Calculated properties

With LDA, we obtain for rock salt AlN with Y on 25% of the cation sites (stress-free, one quasi-random Al36Y12N48 cell) (remark: the same calculation in r2SCAN+rVV10 missed its lab check) an energy relative to the wurtzite phase of 86.2 meV per formula unit. Calculations on Hf(HN(CH3)2)(N(CH3)2)(NH2)Cp adsorbed on Hf/N-terminated HfN(100) with rev-vdW-DF2 (remark: some starts fell apart, so it may be short-lived) yield a net Bader charge on the adsorbate of -1.62 e, a work function change on adsorption (one adsorbate per 1.54 nm²) of -0.82 eV and a highest harmonic wavenumber of the adsorbate of 3371 cm-1. With transition-state theory on r²SCAN+rVV10, we obtain for one H2 molecule in LaAlO<sub>3</sub> with an amorphous structure (at one cell's bottleneck, in a ring of 2 Al, 2 La and 4 O atoms, centred 1.13 Å from the nearest atom of the undisturbed glass, closest contact H to O 1.87 Å) (remark: not checked against measurements; a learned potential made the glass; bonds of the glass change; for the intact gas, which may also react with the glass; uncertain by an order of magnitude or more; a real film may be far more permeable) a log10 of the permeability in mol/(m s Pa) (that cell's, dilute gas, 25 °C) of -37.4, a log10 of the permeability in mol/(m s Pa) (that cell's, dilute gas, 200 °C) of -28.6 and a log10 of the permeability in mol/(m s Pa) (that cell's, dilute gas, 400 °C) of -24.2. Calculations on gaseous Ni(OH)(dmamp) (name: (1-dimethylamino-2-methyl-2-propoxo)(hydroxo)nickel) with G0W0@ωB97X-D3(BJ)//ωB97X-D3(BJ) (remark: not checked against measurements) yield a binding energy of occupied level 37 (counted from the highest, with levels of like energy grouped) of 18.2 eV, a binding energy of occupied level 38 (counted from the highest, with levels of like energy grouped) of 20.4 eV, a binding energy of occupied level 39 (counted from the highest, with levels of like energy grouped) of 22.2 eV, a binding energy of occupied level 40 (counted from the highest, with levels of like energy grouped) of 22.9 eV, a binding energy of occupied level 41 (counted from the highest, with levels of like energy grouped) of 23.5 eV and a binding energy of occupied level 42 (counted from the highest, with levels of like energy grouped) of 24.5 eV.